First-principles data

NiCoSe2 [R-3m]; r2SCAN; density 6.336 g/cm³; mean distance to the nearest neighbour 2.277 Å; lattice constant a 3.441 Å; lattice constant c 21.13 Å; mean distance from the Se site to its 4 nearest neighbours 2.332 Å
InGa5Sb6 [P-4m2]; r2SCAN; density 5.537 g/cm³; mean distance to the nearest neighbour 2.675 Å; lattice constant a 4.386 Å; lattice constant c 18.61 Å; mean distance from the Sb site to its 4 nearest neighbours 2.687 Å
TaMoSi [Cmcm]; r2SCAN; density 10.81 g/cm³; mean distance to the nearest neighbour 2.560 Å; lattice constant a 3.788 Å; lattice constant b 9.439 Å; lattice constant c 5.242 Å; mean distance from the Mo site to its 6 nearest neighbours 2.559 Å
W2RuN [P-6m2]; r2SCAN; density 16.01 g/cm³; mean distance to the nearest neighbour 2.316 Å; lattice constant a 2.813 Å; lattice constant c 7.306 Å; mean distance from the W site to its 3 nearest neighbours 2.174 Å
LaZn4Si3 [P4/mmm]; r2SCAN; density 5.625 g/cm³; mean distance to the nearest neighbour 2.574 Å; lattice constant a 4.379 Å; lattice constant c 7.463 Å; mean distance from the La site to its 16 nearest neighbours 3.289 Å
AlY2Sc [P4/mmm]; r2SCAN; density 3.902 g/cm³; mean distance to the nearest neighbour 3.220 Å; lattice constant a 3.482 Å; lattice constant c 8.765 Å; mean distance from the Al site to its 12 nearest neighbours 3.254 Å
Ga3SbAs2 [I-4m2]; r2SCAN; density 5.386 g/cm³; mean distance to the nearest neighbour 2.503 Å; lattice constant a 4.124 Å; lattice constant c 17.43 Å; mean distance from the Sb site to its 4 nearest neighbours 2.605 Å
ordered Ga0.6Al0.4Bi [C2]; r2SCAN; density 6.753 g/cm³; mean distance to the nearest neighbour 2.751 Å; lattice constant a 14.22 Å; lattice constant b 6.360 Å; lattice constant c 10.06 Å; β of the conventional cell 135.0 °
MnRu [Pmma]; r2SCAN; density 10.77 g/cm³; mean distance to the nearest neighbour 2.501 Å; lattice constant a 4.084 Å; lattice constant b 2.630 Å; lattice constant c 4.478 Å; mean distance from the Ru site to its 12 nearest neighbours 2.583 Å
KNaGe2H6 [Pm]; r2SCAN; density 2.269 g/cm³; mean distance to the nearest neighbour 1.807 Å; lattice constant a 4.738 Å; lattice constant b 5.263 Å; lattice constant c 6.549 Å; β of the conventional cell 107.1 °
CaIn2Sb [C2/m]; r2SCAN; density 6.019 g/cm³; mean distance to the nearest neighbour 3.229 Å; mean distance from Sb to its 12 nearest neighbours 3.376 Å
WPt3 [P4/mmm]; PBEsol; density 21.19 g/cm³; mean distance to the nearest neighbour 2.731 Å; lattice constant a 2.757 Å; lattice constant c 7.926 Å; mean distance from the W site to its 12 nearest neighbours 2.734 Å
LiInZrSe3 [P21/m]; r2SCAN; density 4.914 g/cm³; mean distance to the nearest neighbour 2.676 Å; lattice constant a 8.784 Å; lattice constant b 3.934 Å; lattice constant c 9.171 Å; β of the conventional cell 106.4 °
Zr3TiSi4 [Cm]; r2SCAN; density 5.302 g/cm³; mean distance to the nearest neighbour 2.558 Å; lattice constant a 7.440 Å; lattice constant b 7.448 Å; lattice constant c 5.246 Å; β of the conventional cell 110.8 °
TiRuNiAl [P4mm]; r2SCAN; density 7.320 g/cm³; mean distance to the nearest neighbour 2.568 Å; lattice constant a 3.050 Å; lattice constant c 5.722 Å; mean distance from the Ni site to its 14 nearest neighbours 2.752 Å
FeRuAl4 [Cmmm]; r2SCAN; density 5.579 g/cm³; mean distance to the nearest neighbour 2.533 Å; mean distance from Ru to its 14 nearest neighbours 2.735 Å; mean distance from Fe to its 14 nearest neighbours 2.735 Å